DFT results

1. cubic Ir (space group Fm3̄m), F atom adsorption on the (111) surface, unreconstructed, with the B step (close-packed, with a triangular microfacet), on the vicinal (332) surface with terraces 12.5 Å wide, one F per 8.1 Å of step, with F in the terrace's middle, bonded to 2 Ir of the terrace: DFT-PBEsol (remark: not checked against measurements; on a coarse k-mesh; may be a saddle) energy above its best site in the terrace's middle (the lower of its 2 distinct values) 0.22 eV, energy above its best site in the terrace's middle (the higher of its 2 distinct values) 0.25 eV
2. cubic RuAl (space group Pm3̄m), N atom adsorption on the (110) surface, unreconstructed, with the step along [1-11], on the vicinal (5 4 -1) surface with terraces 10.9 Å wide, one N per 10.3 Å of step, with N in the terrace's middle, bonded to 1 Ru of the terrace: DFT-PBEsol (remark: not checked against measurements; on a coarse k-mesh; may be a saddle) energy relative to the most stable mid-terrace site 1.7 eV